Au2In2Sb (space group P-3m1), +2% biaxial strain in the (0001) plane, other dimensions held
functional: LDA
remark: doubtful
electronic density of states near the Fermi level (within about 0.2 eV): 0.409 states/eV per atom

Zr3NbIn2C2 (space group P3m1)
functional: r²SCAN
electronic density of states near the Fermi level (within about 0.2 eV): 0.342 states/eV per atom
Hill shear modulus: 86.27 GPa
E_Hill: 212.7 GPa
elastic constant C11: 244.2 GPa
elastic constant C12: 61.94 GPa
elastic constant C13: 86.43 GPa

Ta4W5 (space group P-3m1)
functional: optB88-vdW
electronic density of states near the Fermi level (within about 0.2 eV): 0.634 states/eV per atom

TiMo₂S₂Se₄ (space group P3m1)
functional: MS-B86bl
electronic density of states near the Fermi level (within about 0.2 eV): 0.239 states/eV per atom

CoIrPt₄ (space group Cmmm)
functional: LAK
electronic density of states near the Fermi level (within about 0.2 eV): 0.867 states/eV per atom
spin polarization around the Fermi energy: -9.32 %
max. atomic spin moment ms: 2.428 μB

Co₂FeSi (space group Fm3̄m), +1.8% shear deformation between [001] and [110]
functional: PBEsol+SOC
remark: doubtful: the average over energy may be far from the value at the Fermi level itself, and can even change the other way
electronic density of states near the Fermi level (within about 0.2 eV): 1.183 states/eV per atom

NbWAl₆ (space group C2/m)
functional: vdW-DF-C09
electronic density of states near the Fermi level (within about 0.2 eV): 0.429 states/eV per atom

V₅Ru₃ (space group P4/mmm), +2.25% biaxial strain parallel to (001)
functional: r2SCAN+SOC
electronic density of states near the Fermi level (within about 0.2 eV): 1.094 states/eV per atom
energy difference ΔE with respect to the unstrained lattice: 18.57 meV atom⁻¹
⟨σ∥⟩ (tension positive): 9.893 GPa

RuIr (space group P-3m1), -3% biaxial strain in the (0001) plane
functional: WC
remark: doubtful: the average over energy may be far from the value at the Fermi level itself, and can even change the other way
electronic density of states near the Fermi level (within about 0.2 eV): 0.899 states/eV per atom

Hg3Cu7 (space group C2/m)
functional: r²SCAN
electronic density of states near the Fermi level (within about 0.2 eV): 0.265 states/eV per atom

AgAl₄ (space group R3̄m), uniaxial strain ε = -3.6% along [11̄00]
functional: LDA
electronic density of states near the Fermi level (within about 0.2 eV): 0.311 states/eV per atom

VMo₃ (space group Fm3̄m)
functional: HSE
electronic density of states near the Fermi level (within about 0.2 eV): 0.399 states/eV per atom
avg. Fermi velocity vF: 7.979 10⁵ m/s